{"compound": "KTaO3/NaNb0.5Ta0.5O3 heterostructure, coherently strained to (001)-oriented KTa0.25Nb0.75O3", "method": "a dielectric-dependent hybrid + SOC", "remark": "this method failed a lab check: barrier for electrons", "conduction-band edge of NaNb0.5Ta0.5O3 above that of KTaO3 [eV]": -0.078}
{"compound": "In0.5Ga0.5P/Ge on Ge(110)", "method": "HSE06 + SOC", "remark": "this method failed a lab check: barrier for electrons", "conduction-band edge of Ge above that of In0.5Ga0.5P [eV]": -0.229}
{"compound": "Cd0.5625Zn0.4375Se/CdS heterostructure, coherently strained to (001)-oriented InP", "method": "HSE06 + SOC", "conduction-band edge of CdS above that of Cd0.5625Zn0.4375Se [eV]": -0.148, "valence-band edge of Cd0.5625Zn0.4375Se above that of CdS [eV]": 0.555, "calculated Eg(Zn0.4375Cd0.5625Se) [eV]": 1.684, "calculated Eg(CdS) [eV]": 2.092}
{"compound": "Mg0.875Zn0.125S/ZnSe0.3125S0.6875 heterostructure, coherently strained to (001)-oriented Zn0.5625Cd0.4375S", "method": "HSE06 + SOC", "conduction-band edge of ZnSe0.3125S0.6875 above that of Mg0.875Zn0.125S [eV]": -0.346, "valence-band edge of Mg0.875Zn0.125S above that of ZnSe0.3125S0.6875 [eV]": -1.175, "calculated Eg(Zn0.125Mg0.875S) [eV]": 4.296, "calculated Eg(ZnS0.6875Se0.3125) [eV]": 2.776}
{"compound": "β-Ga1.5Al0.5O3/β-Al0.25In0.25Ga1.5O3 heterostructure, coherently strained to (010)-oriented β-Ga2O3", "method": "a dielectric-dependent hybrid + SOC", "conduction-band edge of β-Al0.25In0.25Ga1.5O3 above that of β-Ga1.5Al0.5O3 [eV]": -0.469, "calculated Eg(β-Ga1.5Al0.5O3) [eV]": 5.440, "calculated Eg(β-Al0.25In0.25Ga1.5O3) [eV]": 5.016}
{"compound": "β-Al0.25In0.5Ga1.25O3/β-AlGa0.75In0.25O3 heterostructure, coherently strained to (010)-oriented β-Ga2O3", "method": "a dielectric-dependent hybrid + SOC", "conduction-band edge of β-AlGa0.75In0.25O3 above that of β-Al0.25In0.5Ga1.25O3 [eV]": 0.963, "calculated Eg(β-Al0.25In0.5Ga1.25O3) [eV]": 4.582, "calculated Eg(β-AlGa0.75In0.25O3) [eV]": 5.733}
{"compound": "LaY0.75Al0.25O3/BaZrO3 heterostructure, coherently strained to (001)-oriented BaZrO3", "method": "a dielectric-dependent hybrid + SOC", "remark": "this method failed a lab check: barrier for electrons", "conduction-band edge of BaZrO3 above that of LaY0.75Al0.25O3 [eV]": -1.511}
{"compound": "BiScO3/KSb0.25Nb0.75O3 heterostructure, coherently strained to (001)-oriented BiScO3", "method": "a dielectric-dependent hybrid + SOC", "remark": "this method failed a lab check: barrier for electrons", "conduction-band edge of KSb0.25Nb0.75O3 above that of BiScO3 [eV]": -0.838}